Simulation summary

With HSE06-D3(BJ)//r²SCAN+rVV10, we obtain for the reaction O-H* + Ru(tmm)(CO)3 → O-Ru(CO)3(tmm·H)* (Ru(tmm)(CO)3 = tricarbonyl(trimethylenemethane)ruthenium) on dried a-SiO2 with strained, exposed Si sites and 1.4 free OH/nm² (1.45 nm² cell) (remark: r2SCAN+rVV10 missed its lab check on barriers; a lower path may exist; one patch of a glass that a learned potential made; the saddle covers only part of the step; the saddle may be that of another motion; the slab has a lower form) a reaction barrier from the adsorbed state of 0.97 eV and an apparent barrier (transition state vs. separated reactants) of 0.20 eV. With RPBE//r²SCAN+rVV10, we obtain for the reaction CH2* → CH* + H* (decomposition of an adsorbed fragment; the group's H moves to a surface Si atom that is two bonds from its site) bridging the two atoms of one dimer (Si and Si) on otherwise clean Si(001)-2×1 (2.36 nm² cell) (remark: r2SCAN+rVV10 missed its lab check on barriers) an E_a of 2.24 eV and an energy barrier of the reverse step of 1.57 eV.